DFT results

Compound  Case  Method  Result
second transition state in the aqueous cleavage of the Si-Ge bond of Si(OH)3-GeH3 (a cluster model of SiGe) by F⁻ with NH4⁺  3 further explicit waters, etchant at 1 mol/L, its parts already together, associative path; at this point: Si-Ge breaks  ωB97M-V/SMD//B3LYP-D4  Si-Ge Wiberg bond order (bond to the leaving group) 0.37; intrinsic atomic orbital charge on the central Si 1.84 e; intrinsic atomic orbital charge on the leaving Ge -0.28 e
aqueous Si(OH)3-Ge(GeH3)3  before any attack on the bond shown by the dash  ωB97M-V/SMD//B3LYP-D4  Si-Ge Wiberg bond order (bond to the leaving group) 0.87; intrinsic atomic orbital charge on the central Si 1.62 e; intrinsic atomic orbital charge on the leaving Ge -0.26 e; HOMO energy -9.220 eV; LUMO energy (may be a diffuse state) 0.822 eV